DFT results

Compound  Symmetry  Method  Lightness in the CIE L*a*b* color space  CIELAB a*  CIE b*  CIELAB chroma C*
Ca₂PtCu  Amm2, no. 38  r2SCAN  76  -2  1  2
BaLa₈Co₄  I4/m, no. 87  r2SCAN  80  1  0.00  1
Mg₄ScNb₃N₈  R3̄m, no. 166  r2SCAN  54  -3  -18  18
Sr₂Ag₄ZnSn₃  P4̄m2, no. 115  r2SCAN  83  -4  18  18
Ti₃Fe₂Sn₃  P6̄2m, no. 189  r2SCAN  78  -2  2  3
Mg₂Au₄ZnSn  R3̄m, no. 166  r2SCAN  91  -1  0.00  1
VMnIrAl  F4̄3m, no. 216  r2SCAN  84  -1  3  3
Mg₂Ag₈Ga  C2/m, no. 12  r2SCAN  90  4  6  7
Pt₁₂Sn₃Bi  P4/mmm, no. 123  r2SCAN  82  2  -1  2
Zr₂GaSi  Amm2, no. 38  r2SCAN  75  1  3  3
ScGa2Al3  C2/c  r2SCAN  87  0.00  0.00  1
Sr2Pd4CuSb3  P-4m2  r2SCAN  75  2  6  6